Calculated properties

| crystal | space group | case | functional | vacancy-induced change in total magnetic moment [μB] |
|---|---|---|---|---|
| Ge$_5$Te$_6$ | R$\bar{3}$m | neutral Te vacancy | r²SCAN+rVV10 | 0.00 |
| AgHg$_2$InTe$_4$ | I$\bar{4}$2m | neutral In vacancy | r2SCAN | 0.00 |